{"compound": "β-Ga2O3", "space_group": "C2/m", "system": "Fe on Ga's site next to Ge on Ga's site, in its lowest form at each charge", "method": "hybrid DFT (HSE06)", "remark": "the pair may not be bound; not checked against measurements", "(+1/+2) defect level above the top of the valence band [eV]": 0.37, "pressure coefficient of the (+2/+1) transition level relative to the valence band maximum [meV/GPa]": 15, "pressure dependence of the (+2/+1) level depth below EC, d(EC − ET)/dP [meV/GPa]": 31}
{"compound": "Hf0.5Zr0.5O2 in the tetragonal P42/nmc phase with 3.12% barium and 6.25% tantalum substitution on the cation sublattice", "system": "fully relaxed, single Zr15Hf14Ta2BaO64 SQS", "method": "hybrid DFT (HSE06)", "remark": "not checked against measurements; the tetragonal cell is distorted, and is tetragonal only on average", "smallest of the three pseudocubic lattice parameters [Å]": 5.092, "intermediate pseudocubic lattice parameter [Å]": 5.111, "largest of the three pseudocubic cell lengths [Å]": 5.309}
{"compound": "Al2O3 on (0001) 4H-SiC", "system": "O atom (bonded to 3 Al at 1.80 to 1.95 Å; 4.8 Å from the defect's centre; 4.0 Å into the amorphous Al2O3 from the interface at the C face (000-1) of 4H-SiC) at an O vacancy (charge -1; spin moment 1 μB; 1.8 Å into the amorphous Al2O3 from the interface at the C face (000-1) of 4H-SiC) in a stack", "method": "hybrid DFT (HSE06)", "remark": "one small model of the interface", "IAO partial charge on O in the ground state [e]": -0.87}
{"compound": "fluorinated α-Al2O3(0001), with 15.3 bridging F per nm²", "system": "band of the antisymmetric Al-F stretch of F bonded to two Al (mixed with the Al-F stretch of F bonded to two Al; the higher in wavenumber of 2 such; 2 modes per cell), cell covering 1.4 square nanometres", "method": "r2SCAN+rVV10", "remark": "such values missed their lab check in r2SCAN+rVV10", "ω_harm (intensity-weighted mean) [cm-1]": 584}